r²SCAN gives orthorhombic BaIn3Sn in No. 63 a formation energy of -0.47 eV per atom. r²SCAN+rVV10 gives monoclinic Ba2PrPaS6 in No. 14 a formation energy of -2.28 eV per atom.